* Ru(0001) surface covered by disordered RuO2 with 3.8 OH/nm² (Ru native-oxide model), reaction O-H* + Hf(NMe2)4 → O-Hf(NMe2)3* + HNMe2 (Hf(NMe2)4 = tetrakis(dimethylamido)hafnium) at a full inhibitor layer of (dimethylamino)trimethylsilane (bound by SiMe3(NMe2) + H* → SiC3H9* + C2H7N; 2.5 per nm²), 1.57 nm² cell: optB88-vdW//r²SCAN+rVV10 (remark: not checked against measurements; a surface atom is drawn up, over an unknown barrier; its electronic state is in doubt; one patch of a glass that a learned potential made; the separated products may be too high) E(separated products) − E(separated reactants) -0.25 eV
* free pair of neutral hydrogen and rubidium atoms, lowest electronic state found, classical scattering by the repulsive part of the potential, by centre-of-mass energy: scalar-relativistic PBE0 (remark: not checked against measurements) diffusion cross section at 100 eV 1.08 Å², diffusion cross section at 300 eV 0.458 Å², diffusion cross section at 1000 eV 0.151 Å², diffusion cross section at 3000 eV 0.0479 Å²
* PbPt in No. 194, averaged over orientations, single crystal with fully diffuse surfaces: RPBE + a Boltzmann size-effect model (remark: not checked against measurements; its bulk resistivity comes from a calculation that missed its lab check) electrical resistivity at T = 295 K for a square cross-section interconnect line with 5 nm width 47.4 micro-ohm cm, electrical resistivity at T = 295 K for a square cross-section interconnect line with 10 nm width 35.0 micro-ohm cm, electrical resistivity at T = 295 K for a square cross-section interconnect line with 20 nm width 28.8 micro-ohm cm, electrical resistivity at T = 295 K for a square cross-section interconnect line with 50 nm width 25.3 micro-ohm cm
* clean Mo(110) surface, reaction HfCl4 → HfCl4* (between the inhibitors) at a full inhibitor layer of 3-hexyne (bound by hexyne → C6H9* + ½ H2; 3.3 per nm²), less one molecule per cell,, 1.54 nm² cell: r²SCAN+rVV10 (remark: not checked against measurements; the top may be a constrained point on the way into the layer) E_TS − E(separated reactants) -0.35 eV, E_TS − E_IS, with the adsorbed state as initial state (IS) 0.20 eV
* diamond cubic silicon in No. 227, gold–carbon complex (Au_{Si}–C_{Si}), net spin 1 μB at charge 0 and 2 μB at charge -1: DFT-r2SCAN (remark: the spin is unsure) configuration coordinate displacement ΔQ for the 0/-1 transition 1.25 amu^½ Å, peak atomic displacement for the 0/-1 charge-state pair 0.08 Å
* monoclinic hafnium oxide in No. 14, mercury on the hafnium site, net spin 1 μB at charge -3 and 0 μB at charge -4, in a metastable form at charge -4: DD-r²SCAN (remark: one charge is never the lowest (negative U); such values missed their lab check) Franck–Condon shift d_FC in charge state -3, from the geometry of charge state -4 2.04 eV, Franck–Condon shift d_FC in charge state -4, from the geometry of charge state -3 1.55 eV
* β-silicon nitride, tin on the silicon site, neutral: DFT-r2SCAN off-centre shift of tin relative to the lattice site 0.09 Å
* low-density amorphous InGaZnO4 (5.53 g/cm³), O atom (bonded to 3 In and 1 Ga; to 2 In and 1 Ga without the defect; 2.65 Å from the defect) at an O vacancy (charge 0; the missing O was bonded to 2 In and 2 Ga; nearest metals Ga at 1.7 Å, In at 1.8 Å, In at 2.4 Å, Ga at 2.5 Å and In at 3.3 Å): DFT-r2SCAN (remark: such values missed their lab check; a learned potential made the glass) ¹⁷O quadrupole coupling constant (C_Q) 2.77 MHz, electric-field-gradient (EFG) asymmetry η 0.83
* γ-TiCu in P4/nmm, r2SCAN structure: DFT-HSE06 ballistic conductance per unit area across the (001) plane 0.404 ×10¹⁵ S/m², ballistic conductance per unit area across the (100) plane 0.683 ×10¹⁵ S/m², ballistic conductance per unit area across the (110) plane 0.643 ×10¹⁵ S/m², ballistic conductance per unit area across the (101) plane 0.645 ×10¹⁵ S/m², ballistic conductance per unit area across the (111) plane 0.623 ×10¹⁵ S/m²
* sinoite (disilicon dinitride oxide), antimony on the silicon site: DFT-HSE06 (remark: a charge may not be stable; this method missed its lab check on levels) emission FWHM at 300 K for electron capture in charge state 0 0.81 eV
* R-stacked bilayer WS2 sliding from the AbA BcB to the AbA CaC configuration, under a vertical pressure of 8 GPa, sites lettered from the bottom, anions in capitals: HSE06-D3(BJ) on r²SCAN+rVV10 geometries (remark: not checked against measurements) Δ(V_vac,top − V_vac,bottom) 271.9 mV, 2D ferroelectric polarization (half the magnitude of the out-of-plane dipole change per area on switching) 1.204 pC/m
* wurtzite Al0.75Sc0.25N with B on 8.33% of the cation sites, (0001) film at +1% biaxial strain, one quasi-random Al32Sc12B4N48 cell, single domain: DFT-r2SCAN (remark: not checked against measurements) elastic constant C11 292 GPa, elastic constant C12 129 GPa, elastic constant C13 119 GPa, elastic constant C33 224 GPa, elastic constant C44 107 GPa